Within rSCAN, SrPd2ZnAl [I-4m2] is found to have a volume of 20.0 Å³/atom. Within r²SCAN+rVV10, Sn5Ge3O8 [P4mm] (+1.5% biaxial strain in the (001) plane) is found to have a lattice constant a of 3.769 Å, a lattice constant c of 18.19 Å, a density of 6.038 g/cm³, a mean distance to the nearest neighbour of 2.159 Å, a shortest distance from Sn to its first shell of neighbours of 2.211 Å and a longest distance from Sn to its first shell of neighbours of 2.217 Å. ScAl3C3 [P63/mmc] was studied in HSE06, where its calculated smallest direct gap equals 2.323 eV and its hole mass (harmonic mean over directions) equals 0.328 m_e. Within PBEsol, CuV2O6 [P-1] (-2% uniaxial strain along [001]) is found to have a volume of 12.5 Å³/atom. BiTaO4 (bismuth orthotantalate) [I4_1/amd] was studied in HSE06+BSE, where its reflectance at 589 nm equals 16.43 % and its refractive index at 589 nm equals 2.364. Within r2SCAN, CsCdZn3As3 [Pmm2] is found to have a lattice constant a of 4.235 Å, a lattice constant b of 4.309 Å, a lattice constant c of 10.77 Å, a density of 5.627 g/cm³ and a mean distance to the nearest neighbour of 2.708 Å. Within optB88-vdW, TiTaGe2Si2 [F222] is found to have an energy of formation of -0.25 eV/atom. Within MACE-MPA-0 (machine-learned potential), Rb4MoS4 [P-43m] is found to have an energy of formation of -0.89 eV/atom. Within MGGAC, Mg3Y2CuAu [C2] (Amm2 order) is found to have a density of states within about 0.4 eV of the Fermi level of 0.567 states/eV per atom. Ba3Gd2Se6 [I4/mmm] was studied in PBEsol, where its hole mass (harmonic mean over directions) equals 0.539 m_e and its largest spin moment on one atom equals 6.775 μB. YAu4Li2 [I4/mmm] (on the lattice of YAu4Ag2) was studied in PBEsol, where its reflectance at 589 nm equals 56.30 %, its refractive index at 589 nm equals 2.380, its extinction coefficient at 589 nm equals 3.218, its refractive index at 193 nm equals 0.808 and its extinction coefficient at 193 nm equals 1.661. Se2S [P2_1] (at 2 GPa) was studied in HSE06+D3, where its calculated smallest direct gap equals 2.255 eV and its hole mass (harmonic mean over directions) equals 0.998 m_e. Within PBEsol, BiAuF6 [Fm-3m] is found to have a density of 5.363 g/cm³, a mean distance to the nearest neighbour of 2.134 Å, a lattice constant a of 8.636 Å and a mean distance from the Bi site to its 6 nearest neighbours of 2.192 Å. C6H10Cl4N4Pt [P-1] (at 1.5 GPa) was studied in HISS, where its calculated band gap equals 4.70 eV. SnSi5C6 [P-4m2] was studied in r2SCAN, where its shear modulus (Hill average) equals 173.6 GPa, its Young's modulus (Hill average) equals 408.0 GPa, its elastic constant C11 equals 480.9 GPa, its elastic constant C12 equals 20.99 GPa and its elastic constant C13 equals 127.7 GPa. Within PET-OMat-S (machine-learned potential), Mg3Cu3Sb4 [P-43m] is found to have a shear modulus (Hill average) of 7.54 GPa, a Young's modulus (Hill average) of 21.56 GPa, an elastic constant C11 of 62.40 GPa, an elastic constant C12 of 45.00 GPa, an elastic constant C44 of 6.86 GPa and a Poisson's ratio (Hill average) of 0.429.